Calculated properties

Na4SbVAs4 [I222, no. 23], (010) face, 10.5 Å thick; PBE; surface energy: 0.49 J/m²
nisbite (NiSb$_{2}$), (001) surface plane, slab thickness = 11.7 Å; PET-MAD-S 1.6 (machine-learned potential); surface energy: 1.01 J/m²
Al3PAs2 [I-4m2], (100) surface, 6.0 Å film; PBEsol+D3(BJ) (remark: doubtful: it includes the strain energy of another functional's geometry); surface energy: 1.21 J/m²
BiIn(001) slab [P4/nmm, no. 129], slab thickness = 4.9 Å; PBEsol; surface energy: 0.30 J/m²
Ti2MnCo [P4/mmm], (110) surface, 6.2 Å film; PBEsol (remark: doubtful); surface energy: 2.79 J/m²
rock salt ZrC(110) slab, slab thickness = 8.3 Å; PET-MAD-S 1.6 (machine-learned potential); surface energy: 3.51 J/m² [measured: ZrC (Fm-3m): mean surface energy = 0.9 J/m²]
Pb$_{3}$Na(111) slab [Pm-3m, no. 221], slab thickness = 14.0 Å; r²SCAN; surface energy: 0.34 J/m²
Cu2Sb-type AlMnGe(001) slab, slab thickness = 11.7 Å; PBEsol; surface energy: 1.48 J/m²
BiNaTe$_{2}$(11-20) slab [R-3m, no. 166], slab thickness = 9.0 Å; r²SCAN (remark: doubtful: it includes the strain energy of another functional's geometry); surface energy: 0.32 J/m²
AlYN$_{2}$(11-20) slab [R-3m, no. 166], slab thickness = 4.8 Å; LDA (remark: doubtful: it includes the strain energy of another functional's geometry); surface energy: 2.54 J/m²
NiPtV(110) slab [Imm2, no. 44], slab thickness = 4.3 Å; PBE; surface energy: 1.87 J/m²
beta-Nb$_{2}$N(11-20) slab, slab thickness = 5.2 Å; PBE; surface energy: 2.84 J/m²